Computed values

At the r2SCAN level, Ce-substituted Pca2₁ ZrO2, 9.38% of cation sites (stress-free, one quasi-random Zr29Ce3O64 cell, single domain, axis 1 the long one and 3 along the polarization as counted from fluorite) (remark: not checked against measurements) shows an e33 of -1.60 C m⁻², an e31 of -1.84 C m⁻², an e32 of -1.83 C m⁻², an e15 of -0.25 C m⁻² and an e24 of 0.74 C m⁻².

According to r2SCAN+rVV10, Ti-substituted Pca2₁ Hf0.5Zr0.5O2, 6.25% of cation sites ((001) film at +3% biaxial strain, one quasi-random Hf15Zr15Ti2O64 cell, single domain, axis 1 the long one and 3 along the polarization as counted from fluorite) (remark: not checked against measurements) has an e33 of -2.72 C m⁻², an e31 of -4.65 C m⁻², an e32 of -2.54 C m⁻², an e15 of -0.97 C m⁻² and an e24 of 0.33 C m⁻².

According to r2SCAN, polar orthorhombic (Pca21) ZrO2 with Lu on 12.5% of the cation sites and Nb on 12.5% of the cation sites (stress-free, one quasi-random Zr24Lu4Nb4O64 cell, single domain, axis 1 the long one and 3 along the polarization as counted from fluorite) (remark: not checked against measurements) has an e33 of -1.71 C m⁻², an e31 of -2.65 C m⁻², an e32 of -2.16 C m⁻², an e15 of -0.41 C m⁻² and an e24 of 0.80 C m⁻².

According to r2SCAN+rVV10, Hf0.5Zr0.5O2:Al (Pca2₁, 6.25% cation-site substitution, 1.56% of O sites vacant for charge balance) ((111) film at -1% biaxial strain, one quasi-random Hf15Zr15Al2O63 cell, single domain, axis 1 the long one and 3 along the polarization as counted from fluorite) (remark: not checked against measurements) has an e33 of -1.96 C m⁻², an e31 of -1.68 C m⁻², an e32 of -1.97 C m⁻², an e15 of -0.21 C m⁻² and an e24 of 0.83 C m⁻².

According to HSE06, orthorhombic Pca2_1 ZrO2 with La and Gd on 3.12% and 3.12% of the cation sites and compensating V_O on 1.56% of the O sites (stress-free, one quasi-random Zr30LaGdO63 cell, single domain, axis 1 the long one and 3 along the polarization as counted from fluorite) (remark: not checked against measurements) has an e33 of -1.45 C m⁻², an e31 of -1.82 C m⁻², an e32 of -1.89 C m⁻², an e15 of -0.30 C m⁻² and an e24 of 0.60 C m⁻².

At the PBEsol level, ZrO2:B (Pca2₁, 12.5% cation-site substitution, 3.12% of O sites vacant for charge balance) (stress-free, one quasi-random Zr28B4O62 cell, single domain, axis 1 the long one and 3 along the polarization as counted from fluorite) (remark: not checked against measurements; the polar phase is strongly distorted) shows an e33 of -0.76 C m⁻², an e31 of -0.91 C m⁻², an e32 of -0.65 C m⁻², an e15 of -0.20 C m⁻² and an e24 of 0.41 C m⁻².

At the r2SCAN+rVV10 level, AlN (wurtzite), Sc content 16.7% of cation sites ((0001) film at +1% biaxial strain, one quasi-random Al40Sc8N48 cell, single domain) (remark: not checked against measurements) shows an e33 of 2.28 C m⁻², an e31 of -0.65 C m⁻², an e15 of -0.22 C m⁻² and an effective piezoelectric stress coefficient e31,f of a clamped film of -1.74 C m⁻².

According to PBEsol, polar orthorhombic (Pca21) Hf0.5Zr0.5O2 with Nb on 12.5% of the cation sites and compensating vacancies on 3.12% of the cation sites (stress-free, one quasi-random Zr14Hf13Nb4O64 cell, single domain, axis 1 the long one and 3 along the polarization as counted from fluorite) (remark: not checked against measurements) has an e33 of -1.85 C m⁻², an e31 of -2.40 C m⁻², an e32 of -2.22 C m⁻², an e15 of -0.33 C m⁻² and an e24 of 0.46 C m⁻².

According to LDA, HfO2:Mg (Pca2₁, 9.38% cation-site substitution, 4.69% of O sites vacant for charge balance) (stress-free, one quasi-random Hf29Mg3O61 cell, single domain, axis 1 the long one and 3 along the polarization as counted from fluorite) (remark: not checked against measurements; functionals disagree widely) has an e33 of -1.23 C m⁻².

At the r2SCAN+rVV10 level, Al0.67Sc0.33N (wurtzite), La content 12.5% of cation sites (stress-free, one quasi-random Al26Sc16La6N48 cell, single domain) (remark: not checked against measurements) shows an e33 of 2.20 C m⁻², an e31 of -0.71 C m⁻², an e15 of -0.41 C m⁻² and an effective piezoelectric stress coefficient e31,f of a clamped film of -1.97 C m⁻².

At the LDA level, B/Y co-substituted wurtzite AlN with cation-site fractions of 8.33% B and 8.33% Y (stress-free, one quasi-random Al40B4Y4N48 cell, single domain) (remark: not checked against measurements) shows an e33 of 1.81 C m⁻², an e31 of -0.60 C m⁻², an e15 of -0.43 C m⁻² and an effective piezoelectric stress coefficient e31,f of a clamped film of -1.30 C m⁻².

According to LDA, HfO2:Be (Pca2₁, 9.38% cation-site substitution, 4.69% of O sites vacant for charge balance) (stress-free, one quasi-random Hf29Be3O61 cell, single domain, axis 1 the long one and 3 along the polarization as counted from fluorite) (remark: not checked against measurements; the polar phase is strongly distorted; a more distorted form of the stress-free polar phase is lower) has an e33 of -0.73 C m⁻², an e31 of -0.21 C m⁻², an e32 of -0.70 C m⁻², an e15 of 0.12 C m⁻² and an e24 of 0.67 C m⁻².